Task: estimate the hybrid DFT (HSE06) result for Ca₃O₄V (space group P2/c, monoclinic).
Answer: Ca-site bond length averaged over the 6 nearest neighbours 2.357 angstrom

Task: estimate the DFT (r2SCAN) result for CaPbSn₂Te₄ (space group P2/m, monoclinic).
Answer: Ca-site bond length averaged over the 6 nearest neighbours 3.210 angstrom

Task: estimate the DFT-PBEsol result for calcium metavanadate (CaV₂O₆) (space group C2/m, monoclinic).
Answer: Ca-site bond length averaged over the 6 nearest neighbours 2.329 angstrom

Q: What does DFT (r2SCAN) give for CaAuO2 (space group C2/m)?
A: The Ca-site bond length averaged over the 6 nearest neighbours is 2.461 angstrom.